Computed values

| Compound | Case | Functional | Remark | Adsorption energy before reaction, E(adsorbed) − E(separated) [eV] | Reaction energy relative to the separated reactants [eV] |
|---|---|---|---|---|---|
| clean GaSb(110) surface | reaction SbH3(g) → SbH2* + H* (dissociative adsorption; SbH2 goes to the Ga atom and H to the Sb atom) at two bonded surface atoms (bare Ga and bare Sb), surface cell area 1.58 nm² | r2SCAN+rVV10 | not checked against measurements | -0.64 | -0.41 |